First-principles data

amorphous mixed oxide of indium, gallium and zinc in the atomic proportions 2:1:1, In atom (bonded to 5 O at 2.06 to 2.43 Å), sample 3, generated by quenching, no defect introduced / LAK on r²SCAN geometries (remark: such values missed their lab check, which had only other elements; a learned potential made the glass) / C_Q (e²qQ/h) of ¹¹⁵In 227 MHz
InGaZnO4 (amorphous, low density, 5.24 g/cm³), In atom (with a share of the trapped electrons; neighbours O at 2.03, 2.14, 2.29 and 2.37 Å; nearest metal In at 2.76 Å; 2.09 Å from the defect) at an O vacancy (charge 0; the missing O was bonded to 2 In and 2 Zn; nearest metals In at 2.1 Å, In at 2.1 Å, Zn at 2.5 Å, Zn at 2.6 Å and Ga at 3.7 Å) / LAK on r²SCAN geometries (remark: such values missed their lab check, which had only other elements; a learned potential made the glass; includes a lasting rearrangement of the glass) / C_Q (e²qQ/h) of ¹¹⁵In -328 MHz / ηQ 0.56
amorphous mixed oxide of indium, gallium and zinc in the atomic proportions 3:1:2, In atom (bonded to 5 O at 2.11 to 2.31 Å), sample 5, generated by quenching, no defect introduced / r2SCAN meta-GGA (remark: such values missed their lab check, which had only other elements; a learned potential made the glass) / C_Q (e²qQ/h) of ¹¹⁵In -155 MHz / ηQ 0.39
amorphous mixed oxide of indium, gallium and zinc in the atomic proportions 5:1:3, In atom (bonded to 6 O; 3.09 Å from the defect) at interstitial H (charge -1; as a hydroxyl; nearest metals Zn at 2.6 Å, In at 2.8 Å, In at 2.9 Å, In at 3.1 Å and In at 3.1 Å) / HSE06 on r²SCAN geometries (remark: such values missed their lab check, which had only other elements; a learned potential made the glass; metals trap two of the electrons, and in HSE06 such forms are almost never as stable as charge +1; includes a lasting rearrangement of the glass) / C_Q (e²qQ/h) of ¹¹⁵In -294 MHz
amorphous mixed oxide of indium, gallium and zinc in the atomic proportions 3:1:1, In atom (bonded to 5 O and 1 H; to 6 O without the defect; 2.17 Å from the defect) at an O vacancy holding one H (charge +1; as H on metal; the missing O was bonded to 2 In, 1 Ga and 1 Zn; nearest metals Ga at 1.9 Å, In at 2.4 Å, In at 2.5 Å, Zn at 2.6 Å and In at 3.4 Å) / LAK on r²SCAN geometries (remark: such values missed their lab check, which had only other elements; a learned potential made the glass) / C_Q (e²qQ/h) of ¹¹⁵In 213 MHz
amorphous In2O3, In atom (bonded to 4 O; to 5 O without the defect; 2.58 Å from the defect) at an O vacancy holding one H (charge +1; as H on metal; the missing O was bonded to 4 In; nearest metals In at 2.0 Å, In at 2.5 Å, In at 2.6 Å, In at 3.0 Å and In at 3.7 Å) / r2SCAN meta-GGA (remark: such values missed their lab check, which had only other elements; a learned potential made the glass) / C_Q (e²qQ/h) of ¹¹⁵In -306 MHz / ηQ 0.85
amorphous mixed oxide of indium, gallium and zinc in the atomic proportions 4:2:3, In atom (bonded to 5 O; to 6 O without the defect; 2.48 Å from the defect) at an O vacancy holding one H (charge +1; as H on metal; the missing O was bonded to 3 In and 1 Zn; nearest metals In at 1.9 Å, Zn at 2.0 Å, In at 2.5 Å, In at 3.1 Å and Zn at 3.5 Å) / r2SCAN meta-GGA (remark: such values missed their lab check, which had only other elements; a learned potential made the glass) / C_Q (e²qQ/h) of ¹¹⁵In 236 MHz / ηQ 0.55
amorphous mixed oxide of indium, gallium and zinc in the atomic proportions 1:1:2, In atom (bonded to 5 O; to 6 O without the defect; 3.96 Å from the defect) at interstitial H (charge +1; as a hydroxyl; nearest metals Zn at 2.3 Å, In at 2.6 Å, In at 2.8 Å, Ga at 2.8 Å and Zn at 3.3 Å) / r2SCAN meta-GGA (remark: such values missed their lab check, which had only other elements; a learned potential made the glass) / C_Q (e²qQ/h) of ¹¹⁵In -292 MHz / ηQ 0.28
amorphous mixed oxide of indium, gallium and zinc in the atomic proportions 4:1:1, In atom (bonded to 5 O; 3.70 Å from the defect) at an O vacancy holding one H (charge +1; as H on metal; the missing O was bonded to 3 In and 1 Zn; nearest metals Zn at 1.9 Å, In at 2.1 Å, In at 2.2 Å, In at 2.4 Å and In at 3.6 Å) / LAK on r²SCAN geometries (remark: such values missed their lab check, which had only other elements; a learned potential made the glass) / C_Q (e²qQ/h) of ¹¹⁵In -217 MHz
amorphous In-Zn oxide (In:Zn = 1:1), In atom (bonded to 6 O; 2.57 Å from the defect) at interstitial H (charge -1; as a hydroxyl; nearest metals In at 2.6 Å, In at 2.6 Å, Zn at 2.7 Å, In at 2.7 Å and In at 2.9 Å) / r2SCAN meta-GGA (remark: such values missed their lab check, which had only other elements; a learned potential made the glass; it may ionize in a larger cell; metals trap two of the electrons, and in HSE06 such forms are almost never as stable as charge +1) / C_Q (e²qQ/h) of ¹¹⁵In 250 MHz / ηQ 0.67
amorphous InGaO_x (In/Ga = 3/1), In atom (bonded to 5 O at 2.06 to 2.19 Å), sample 2, generated by quenching, no defect introduced / r2SCAN meta-GGA (remark: such values missed their lab check, which had only other elements; a learned potential made the glass) / C_Q (e²qQ/h) of ¹¹⁵In 198 MHz / ηQ 0.62
amorphous In-Ga oxide (In:Ga = 1:1), In atom (bonded to 6 O; to 5 O without the defect; 3.90 Å from the defect) at an O vacancy holding one H (charge -1; as H on metal; the missing O was bonded to 1 In and 2 Ga; nearest metals In at 1.5 Å, Ga at 1.7 Å, Ga at 2.7 Å, Ga at 3.5 Å and In at 3.7 Å) / HSE06 on r²SCAN geometries (remark: such values missed their lab check, which had only other elements; a learned potential made the glass; metals trap two of the electrons, and in HSE06 such forms are almost never as stable as charge +1) / C_Q (e²qQ/h) of ¹¹⁵In 254 MHz